{"compound": "a-InGaZnO4 cooled at a rate of 3 × 10¹² K/s", "system": "O atom (bonded to 1 In, 1 Ga and 1 Zn; 3.31 Å from the defect) at an O vacancy holding one H (charge -1; as H on metal; the missing O was bonded to 2 In, 1 Ga and 1 Zn; nearest metals In at 1.3 Å, In at 2.1 Å, Ga at 2.3 Å, Zn at 2.7 Å and Ga at 3.4 Å)", "method": "LAK on r²SCAN geometries", "remark": "such values missed their lab check; a learned potential made the glass; metals trap two of the electrons, and in HSE06 such forms are almost never as stable as charge +1", "¹⁷O QCC (C_Q) [MHz]": 4.02}